First-principles data

1. γ-GaSe (R3m): PBE+D3(BJ) enthalpy of formation -0.57 eV/atom; vs expt.: GaSe (phase not stated): formation enthalpy = -161.2 kJ/mol
2. trigonal NbWCN(11-20) surface (#156), 8.7 Å film: r2SCAN+SOC DOS within ~0.2 eV of EF 0.466 states/eV per atom
3. Al2O3 (R-3), (11-20) surface, 9.6 Å film: PBE0@PBE calculated electronic band gap 6.22 eV; vs expt.: bulk Al2O3 (α, R-3c): band gap = 8.8 eV (direct)
4. WTiTe₄ (tungsten titanium telluride), two-dimensional (2D) nanosheet: LDA DOS within ~0.4 eV of EF 0.782 states/eV per atom
5. rhombohedral Mg₂CdZnO₄ (magnesium cadmium zinc oxide) (#160), (11-20) slab, 6.2 Å film: HSE06 calculated electronic band gap 2.50 eV
6. monoclinic Mn-Fe-Co compound Mn₂Fe₂Co (#8): MACE-MPA-0 (machine-learned potential) V/N 10.9 Å3/atom
7. orthorhombic YScAl₂N₄ (yttrium scandium aluminum nitride) (#47): LDA CBM effective mass 0.20 m_e
8. GaP (R-3m), neutral F interstitial, 28-atom cell: PBE calculated maximum bandgap in the neighbourhood of the Fermi energy 0.955 eV, calculated HOMO-LUMO gap 0.000 eV; vs expt.: undoped GaP (F-43m): band gap = 2.26 eV (approximate)